Q: What does PBEsol+U give for ordered Zn0.5Cd0.5O (space group P4/mmm, tetragonal)?
A: The calculated band gap is 0.00 eV.

Task: estimate the r2SCAN result for the Ta-Zn compound TaZn3 (space group P4/mmm, tetragonal).
Answer: lattice constant a 2.865 Å, lattice constant c 7.200 Å, density 10.59 g/cm³ and mean distance to the nearest neighbour 2.666 Å

Task: estimate the r2SCAN result for ordered Ga0.5Al0.5N (space group R-3m, rhombohedral) (shear strain of +3% between the [0001] and [1-100] directions).
Answer: calculated smallest direct gap 3.273 eV

Task: estimate the HSE06 result for hafnium tantalum vanadium nitride (Hf2TaV3N6) (space group R32, rhombohedral) (remark: doubtful: it includes the strain energy of another functional's geometry).
Answer: formation energy -1.20 eV/atom